With r2SCAN+rVV10, we obtain for rs-CaO (16-f.u. supercell, 1 Ca replaced with Mg) (stress-free, space group Im-3m) (remark: not checked against measurements) a mean bond distance around Ca of 2.379 Å, a min. Ca bond length of 2.355 Å, an effective coordination number (ECN) of calcium of 6, a Δr_max(Ca) from the ideal site of 0.03 Å, a mean bond distance around Mg of 2.279 Å and a min. Mg bond length of 2.279 Å.